Computed values

| formula | case | functional | remark | initial-state ΔBE(Ga 1s) vs. the Ga mean in the defect-free film [eV] | initial-state Ga 1s core-level binding energy shift relative to the same atom in the defect-free structure [eV] |
|---|---|---|---|---|---|
| low-density amorphous structure of InGaZnO<sub>4</sub> at 4.75 grams per cubic centimetre | Ga atom (bonded to 4 O; 3.71 Å from the defect) at interstitial H (charge -1; as H on metal; nearest metals Zn at 1.6 Å, Zn at 1.7 Å, Ga at 3.7 Å, In at 3.8 Å and Zn at 3.9 Å) | r²SCAN | not checked against measurements; a learned potential made the glass; usually not the lowest form at this charge; includes a lasting rearrangement of the glass; without the cell's charged background, about 0.2 eV higher per unit of positive charge; with the core hole its sign may differ | -0.30 | 0.07 |